When Co3Ni in P-6m2 (at 16 GPa) is calculated with DFT-PBEsol, the relative change in volume ΔV/V0 is -5.590 %.